{"formula": "α-quartz SiO2(0001) with 9.7 geminal silanols per nm²", "case": "etch step (*O)SiF3 + HCl(g) + H2O(g) → *OH + H2O(g) + SiClF3(g) (HCl breaking the last Si-O back bond, with H2O as the proton's relay; once the site has reacted with 1 HF), 1.44 nm² cell", "xc": "HSE06-D3(BJ)//r2SCAN+rVV10 with a CCSD(T) cluster correction", "remark": "r2SCAN+rVV10 missed its lab check on barriers", "transition-state energy minus the sum of the isolated reactant energies [eV]": 0.58, "backward barrier from the surface-bound products [eV]": 1.05}